Simulation summary

Compound	Symmetry	Case	Method	net spin within the atom's Voronoi cell [electrons]	Integrated s spin density inside the atomic PAW sphere [electrons]	net p-electron spin within the atom's projector augmented-wave sphere [electrons]	Atomic d spin population ρd (PAW sphere) [electrons]
monoclinic HfO2	P21/c, monoclinic	Rh substituting for Hf, charge -2, spin 1/2, about C1 symmetry, nucleus: Rh with 5 O at 2.02 to 2.20 Å, part of the defect and with the most spin	hybrid DFT (HSE06)	0.817	0.005	0.002	0.784